According to r²SCAN + one-dimensional multiphonon theory with HSE06 coupling, iridium substituting for silicon ($\mathrm{Ir_{Si}}$) in 4H-SiC (space group P6$_{3}$mc) (on the hexagonal site of Si, net spin 1 μB at charge 0 and 2 μB at charge -1) (remark: from an extrapolated curve; such values missed their lab check badly, and real capture can be far faster) has a direct multiphonon capture cross-section at 300 K (electron capture at charge 0) of 4.4e-16 cm².
According to HSE06 + one-dimensional multiphonon theory, the silicon-vacancy pair ($\mathrm{Si_{Ga}}$–$\mathrm{V_{N}}$) in GaN (net spin 1 μB at charge +1 and 0 μB at charge 0) (remark: the pair isn't bound at some charges; other routes probably dominate; such values missed their lab check badly, and real capture can be far faster) has a direct multiphonon capture cross-section at 300 K (electron capture at charge +1) of 4.4e-17 cm², a direct multiphonon capture cross-section at 150 K (electron capture at charge +1) of 1.6e-17 cm², a direct multiphonon capture cross-section at 450 K (electron capture at charge +1) of 5.9e-17 cm², a direct multiphonon capture coefficient at 300 K (electron capture at charge +1) of 1.1e-09 cm³/s and an activation energy of the capture cross-section near 300 K (electron capture at charge +1) of 0.03 eV.